Compound & Symmetry & Case & Method & Remark & Lowest plasmon energy for the most conductive or the average polarisation [eV] \\
\hline
LuCo$_{3}$Be$_{2}$ & P6/mmm & wavelength: 633, thickness: 10 & PBEsol, for the best-conducting or the mean polarisation & above a zero of ε1 at 7.99 eV that is too damped to count & 14.54 \\
Ni$_{9}$SiSb$_{2}$ & P4/mmm & - & r²SCAN, for the best-conducting or the mean polarisation & above a zero of ε1 at 0.60 eV that is too damped to count & 17.80 \\
Ti$_{5}$VCo$_{4}$ & P4/mmm & - & r²SCAN, for the best-conducting or the mean polarisation & above a zero of ε1 at 1.02 eV that is too damped to count & 15.80 \\
Tm$_{3}$Sb & P4$_{2}$/n & wavelength: 633, thickness: 10 & PBEsol, for the best-conducting or the mean polarisation & above a zero of ε1 at 2.39 eV that is too damped to count & 14.25 \\
MnCo$_{5}$Ga$_{2}$ & I4/mmm & - & r²SCAN, for the best-conducting or the mean polarisation & above a zero of ε1 at 2.86 eV that is too damped to count & 16.42 \\
ScTi2N2 & R-3m & - & r²SCAN, for the best-conducting or the mean polarisation & above a zero of ε1 at 0.81 eV that is too damped to count & 9.60 \\
Cu$_{2}$TeSe$_{2}$ & C2/m & - & r²SCAN+rVV10, for the best-conducting or the mean polarisation & above a zero of ε1 at 0.88 eV that is too damped to count & 17.98 \\
Ca$_{3}$Zn & Cmcm & wavelength: 555, thickness: 10 & PBEsol, for the best-conducting or the mean polarisation & above a zero of ε1 at 3.40 eV that is too damped to count & 9.43 \\
Y$_{3}$CuO & Cmcm & - & r²SCAN, for the best-conducting or the mean polarisation & above a zero of ε1 at 3.38 eV that is too damped to count & 12.69 \\
Nd$_{2}$Cu$_{2}$Hg & Cmmm & - & r²SCAN, for the best-conducting or the mean polarisation & - & 12.32 \\
TiTa$_{2}$Nb$_{2}$ & R-3m & - & r²SCAN, for the best-conducting or the mean polarisation & above a zero of ε1 at 2.19 eV that is too damped to count & 20.31 \\
FeCo$_{5}$Ga$_{4}$ & R-3m & wavelength: 555, thickness: 200 & r²SCAN, for the best-conducting or the mean polarisation & above a zero of ε1 at 1.41 eV that is too damped to count & 18.20 \\
Hf$_{2}$NbTc$_{3}$ & P4/mmm & - & r²SCAN+rVV10, for the best-conducting or the mean polarisation & above a zero of ε1 at 1.55 eV that is too damped to count & 11.92 \\
LaSc2S4 & Pnma & - & r²SCAN, for the best-conducting or the mean polarisation & above a zero of ε1 at 1.33 eV that is too damped to count & 17.42 \\
CsCl-type ScZn & - & wavelength: 555, thickness: 200 & PBEsol, for the best-conducting or the mean polarisation & above a zero of ε1 at 0.83 eV that is too damped to count & 13.03 \\
Sm$_{3}$Ge$_{2}$Si$_{2}$ & Immm & - & r²SCAN, for the best-conducting or the mean polarisation & above a zero of ε1 at 1.03 eV that is too damped to count & 15.11 \\
La$_{3}$Pt$_{4}$ & R-3 & - & r²SCAN+D4, for the best-conducting or the mean polarisation & above a zero of ε1 at 1.08 eV that is too damped to count & 12.10 \\
Mg2ZrN2 & P-3m1 & - & r²SCAN, for the best-conducting or the mean polarisation & above a zero of ε1 at 2.47 eV that is too damped to count & 12.37 \\
La$_{2}$Bi$_{2}$O$_{7}$ & Fd-3m & - & r²SCAN, for the best-conducting or the mean polarisation & - & 0.91 \\
Fe$_{5}$Sn & P-3m1 & - & r²SCAN+rVV10, for the best-conducting or the mean polarisation & above a zero of ε1 at 2.98 eV that is too damped to count & 15.49 \\
Sc$_{4}$ZrN$_{4}$ & I4/m & wavelength: 555, thickness: 200 & PBEsol, for the best-conducting or the mean polarisation & above a zero of ε1 at 2.08 eV that is too damped to count & 13.41 \\
Nb2Mn3Ir & P63/mmc & - & r²SCAN, for the best-conducting or the mean polarisation & above a zero of ε1 at 2.80 eV that is too damped to count & 18.21 \\
Ti$_{3}$GaC$_{4}$ & Pm-3m & - & r²SCAN, for the best-conducting or the mean polarisation & above a zero of ε1 at 1.47 eV that is too damped to count & 11.58 \\
Nb6Ni16Si7 & Fm-3m & - & r²SCAN, for the best-conducting or the mean polarisation & above a zero of ε1 at 1.09 eV that is too damped to count & 20.20 \\
Ti$_{4}$SiN$_{2}$ & Cmcm & - & r²SCAN, for the best-conducting or the mean polarisation & above a zero of ε1 at 2.26 eV that is too damped to count & 15.94 \\
barium platinate (BaPtO3) & Pm-3m & - & r²SCAN, for the best-conducting or the mean polarisation & above a zero of ε1 at 2.36 eV that is too damped to count & 2.86 \\
Cs3Au6Tl5 & Immm & - & r²SCAN, for the best-conducting or the mean polarisation & - & 6.98 \\
Heusler Rh$_{2}$MnSn & Fm-3m & - & r²SCAN, for the best-conducting or the mean polarisation & above a zero of ε1 at 1.24 eV that is too damped to count & 6.12 \\
Hf3AlC2 MAX phase & P63/mmc & - & r²SCAN, for the best-conducting or the mean polarisation & above a zero of ε1 at 1.66 eV that is too damped to count & 17.93 \\
Li2Sr2Ge3 & Cmcm & wavelength: 633, thickness: 10 & PBEsol, for the best-conducting or the mean polarisation & above a zero of ε1 at 1.06 eV that is too damped to count & 12.51 \\
U$_{2}$Co$_{3}$Ge & P6$_{3}$/mmc & - & r²SCAN, for the best-conducting or the mean polarisation & above a zero of ε1 at 0.70 eV that is too damped to count & 17.31 \\
Cu$_{2}$AsS$_{4}$ & I-42m & - & r²SCAN+rVV10, for the best-conducting or the mean polarisation & above a zero of ε1 at 1.22 eV that is too damped to count & 19.69 \\